First-principles data

## AlB2N3 (Cmc21, orthorhombic), at 8 GPa
r²SCAN results
mean electron effective mass: 0.84 electron masses

## Zr2SrCaO6 (Amm2, orthorhombic)
rigid-ion Morse (force field) results
lowest optical phonon at the zone centre (negative if imaginary): -69.89 cm⁻¹